## ErAgW2O8 (space group C2/m), neutral O vacancy, O-rich
r2SCAN meta-GGA results
E_f: 4.6 eV

## LaAuCd (space group #189), neutral V_La, under lanthanum-rich conditions
r2SCAN meta-GGA results
E_f: 3.0 eV